SrZnOTe (space group R3m) | Meep, on r2SCAN with the gap of HSE06 | extinction ratio of the wire grid at 193 nm: 32.0 dB | wire grid polarizer transmission (193 nm): 25 %
NaAgSnS3 (space group Cc) | Meep, on r2SCAN with the gap of HSE06 | extinction ratio of the wire grid at 193 nm: 44.2 dB | wire grid polarizer transmission (193 nm): 27 %
CsCdInS3 (space group Cmcm) | Meep, on r2SCAN with the gap of HSE06 | extinction ratio of the wire grid at 193 nm: 26.7 dB | wire grid polarizer transmission (193 nm): 28 %
Li4WO5 (space group P-1) | Meep, on r2SCAN+U with the gap of HSE06 | extinction ratio of the wire grid at 193 nm: 37.0 dB | wire grid polarizer transmission (193 nm): 25 %
Mo3O4 (space group P63/m) | Meep, on r2SCAN | extinction ratio of the wire grid at 193 nm: 20.4 dB | wire grid polarizer transmission (193 nm): 36 %
Li2VTe2 (space group R-3m) | Meep, on r2SCAN with the gap of HSE06 | extinction ratio of the wire grid at 193 nm: 28.2 dB | wire grid polarizer transmission (193 nm): 28 %
La2AsI2 (space group R-3m) | Meep, on r2SCAN | extinction ratio of the wire grid at 193 nm: 29.0 dB | wire grid polarizer transmission (193 nm): 27 %
CaSe2 (space group Pa-3), gap: HSE06, wavelength: 193, period: 100, width: 30, height: 150 | an index that was given by hand (remark: with an index that was given by hand) | extinction ratio of the wire grid at 193 nm: 37.1 dB | wire grid polarizer transmission (193 nm): 27 % | film refractive index at 193 nm: 2.33 | k (film, λ = 193 nm): 1.04
AuI (space group P42/ncm) | Meep, on r2SCAN with the gap of HSE06 | extinction ratio of the wire grid at 193 nm: 20.0 dB | wire grid polarizer transmission (193 nm): 27 %
BaCuInS3 (space group Cmcm) | Meep, on r2SCAN with the gap of HSE06 | extinction ratio of the wire grid at 193 nm: 32.9 dB | wire grid polarizer transmission (193 nm): 24 %
RhVO4 (space group Cmcm) | Meep, on r2SCAN with the gap of HSE06 | extinction ratio of the wire grid at 193 nm: 33.8 dB | wire grid polarizer transmission (193 nm): 22 %
4H-InN (space group P63mc), gap: HSE06, wavelength: 193, period: 100, width: 30, height: 150 | an index that was given by hand (remark: with an index that was given by hand) | extinction ratio of the wire grid at 193 nm: 47.0 dB | wire grid polarizer transmission (193 nm): 28 % | film refractive index at 193 nm: 2.17 | k (film, λ = 193 nm): 1.18
Tl2AgBrCl2 (space group Cmmm) | Meep, on r2SCAN with the gap of HSE06 | extinction ratio of the wire grid at 193 nm: 30.5 dB | wire grid polarizer transmission (193 nm): 28 %
Pd12O6BrCl11 (space group C2), gap: HSE06, wavelength: 193, period: 100, width: 30, height: 150 | Meep, on r2SCAN with the gap of HSE06 | extinction ratio of the wire grid at 193 nm: 46.3 dB | wire grid polarizer transmission (193 nm): 28 %
Bi3PdGe2Sb3O18 (space group P312) | Meep, on r2SCAN+rVV10 with the gap of HSE06 | extinction ratio of the wire grid at 193 nm: 45.0 dB | wire grid polarizer transmission (193 nm): 27 %
BiSbF6 (space group Pmn21) | Meep, on r2SCAN with the gap of HSE06 | extinction ratio of the wire grid at 193 nm: 12.0 dB | wire grid polarizer transmission (193 nm): 44 %
Cu2SnS4 (space group R-3m) | Meep, on r2SCAN | extinction ratio of the wire grid at 193 nm: 28.0 dB | wire grid polarizer transmission (193 nm): 28 %
GeOS (space group I212121) | Meep, on r2SCAN with the gap of HSE06 | extinction ratio of the wire grid at 193 nm: 36.1 dB | wire grid polarizer transmission (193 nm): 29 %
Y2AlTe2Cl5 (space group C2/m) | Meep, on r2SCAN with the gap of HSE06 | extinction ratio of the wire grid at 193 nm: 37.4 dB | wire grid polarizer transmission (193 nm): 26 %
Fe2CrTi2O8 (space group Pc) | Meep, on r2SCAN+U with the gap of HSE06 | extinction ratio of the wire grid at 193 nm: 37.0 dB | wire grid polarizer transmission (193 nm): 27 %
ilmenite NiTiO3, gap: G0W0, wavelength: 193, period: 100, width: 30, height: 150 | Meep, on r2SCAN+U with the gap of VASP's G₀W₀@r2SCAN | extinction ratio of the wire grid at 193 nm: 31.9 dB | wire grid polarizer transmission (193 nm): 26 %
Sb8O8BrCl3F4 (space group Pm) | Meep, on r2SCAN+rVV10 with the gap of HSE06 | extinction ratio of the wire grid at 193 nm: 31.6 dB | wire grid polarizer transmission (193 nm): 31 %
gamma-CuI (space group F-43m) | Meep, on r2SCAN with the gap of HSE06 | extinction ratio of the wire grid at 193 nm: 37.5 dB | wire grid polarizer transmission (193 nm): 29 %
HfGeCl6 (space group R3) | Meep, on r2SCAN with the gap of HSE06 | extinction ratio of the wire grid at 193 nm: 22.9 dB | wire grid polarizer transmission (193 nm): 34 %